1. unpassivated GaN(10$\bar{1}$0) surface, etch step *NH2 + *NH → *N + NH3(g) (NH3 forming from NH2 and a neighbouring NH; once the site has reacted with 3 HBr), cell area 0.99 nm²: r²SCAN+rVV10 (remark: charges from the smooth valence density) Bader charge of the reacting H atom at the transition state 0.46 e
2. NH-terminated TiN(111) with NH at every N site of the next layer, reaction N-H* + Hf(NEtMe)4 → N-Hf(NEtMe)3* + HNEtMe (first ligand exchange), 0.93 nm² supercell: r²SCAN+rVV10 (remark: crowded by its periodic images) Bader charge of the reacting H atom at the transition state 0.50 e, Bader charge of the reacting Hf atom at the transition state 2.40 e